First-principles data

Within r²SCAN, Zn diffusion via vacancies in HfB2 (hafnium boride) (P6/mmm) (on Hf's site, paired with a vacancy of Hf) is found to have a Bader charge of Zn (at the transition state) of 0.51 e, a magnetic moment of Zn (at the transition state) of 0 μB, a relaxation volume (at the transition state) of 1.8 Å³, a shortest Zn-B distance (at the transition state) of 2.23 Å and a shortest Zn-Hf distance (at the transition state) of 2.66 Å. Within r²SCAN on r²SCAN+rVV10 geometries, a surface Zn atom (bonded to F and 2 O, and to Cl of the adsorbate; 1.0 Å below the adsorbate-free surface's top heavy atom) beside reacted SiCl4 (split into Cl3Si (on O) and Cl (on Zn)) on fluorinated wurtzite ZnO(10-10) with 11.9 F per nm² (coverage 0.75 per nm²) (remark: the surface is metastable, as it has a lower form; other products may be lower) is found to have a Bader charge of Zn (ground state) of 1.34 e and a Bader charge of Zn (with the core hole, counting its charge) of 1.91 e. Zn at an Ni site in a-Ni50Zr50 (mean over sites) was studied in r²SCAN (remark: a learned potential made the glass), where its Bader charge of Zn equals -1.14 e, its Bader volume of Zn equals 19.5 Å³, its magnetic moment of Zn equals 0 μB and its distance from Zn to its nearest atom equals 2.54 Å. Within r²SCAN, interstitial Zn in MoP (P-6m2) is found to have a Bader charge of Zn of -0.01 e, a magnetic moment of Zn of 0 μB, a relaxation volume of 14.9 Å³, a shortest Zn-P distance of 2.13 Å and a shortest Zn-Mo distance of 2.53 Å. Within r²SCAN, a pair made of a Zn vacancy and a S vacancy in zinc-blende ZnS (charge -2, atom: Zn with 3 S at 2.44 to 2.47 Å and 2 Zn at 2.82 Å, 1.8 Å from the defect) is found to have a Bader charge of Zn (ground state) of 0.66 e and a change in the Bader charge of Zn (from the perfect crystal) of -0.28 e. Within r²SCAN, substitutional Zn on the B site in ZrB2 (zirconium boride) (P6/mmm) is found to have a Bader charge of Zn of -0.60 e, a magnetic moment of Zn of 0 μB, a relaxation volume of 10.1 Å³ and a shortest Zn-B distance of 2.00 Å. A pair made of substitutional Zn on the Al site and substitutional Ga on the Al site in 2H-AlN (charge -1, atom: Zn with 4 N at 2.01 to 2.03 Å, part of the defect) was studied in r²SCAN, where its Bader charge of Zn (ground state) equals 1.08 e. interstitial Zn in amorphous GeO2 (charge 0, mean over cells' lowest sites) was studied in r²SCAN (remark: a learned potential made the glass), where its Bader charge of Zn equals 1.38 e and its net spin moment equals 0.0 μB. Within r²SCAN on r²SCAN+rVV10 geometries, a Zn atom (in HOZn; bonded to O, and to 3 O of the surface) of the adsorbed product of the step O-ZnEt* + H2O → O-Zn(OH)* + C2H6 (earlier: ZnEt2 binds at O-H and loses Et as C2H6) on hydroxylated β-Ga2O3(010), with 5.8 terminal OH and 5.8 bridging OH per nm² (coverage 0.73 per nm²) (remark: the product may have lower forms) is found to have a Bader charge of Zn (ground state) of 1.36 e, a Bader charge of Zn (with the core hole, counting its charge) of 1.97 e and an adsorbate's gain of Bader electrons with the core hole (which overstates the charge transfer) of 0.35. Within r²SCAN, an interstitial Zn atom in TiSi (titanium silicide) (Pnma) is found to have a Bader charge of Zn of -0.69 e, a magnetic moment of Zn of 0 μB, a relaxation volume of 17.2 Å³, a shortest Zn-Ti distance of 2.33 Å and a shortest Zn-Si distance of 2.34 Å. Within r²SCAN, Zn diffusion via vacancies in Ni3Si (nickel silicide) (Pm-3m) (on Ni's site, paired with a vacancy of Ni) is found to have a Bader charge of Zn (in the lowest state) of 0.27 e, a magnetic moment of Zn (in the lowest state) of 0 μB, a relaxation volume (in the lowest state) of -0.2 Å³, a shortest Zn-Ni distance (in the lowest state) of 2.39 Å and a shortest Zn-Si distance (in the lowest state) of 2.53 Å. Within r²SCAN, interstitial Zn in amorphous ZrSiO4 (charge +2, mean over cells) (remark: a learned potential made the glass) is found to have a Bader charge of Zn (at the transition state of migration) of 1.35 e, a net spin moment (at the transition state of migration) of 0.0 μB, a distance from Zn to its nearest atom (at the transition state of migration) of 1.91 Å and a strain energy of the glass (at the transition state of migration) of 2.63 eV.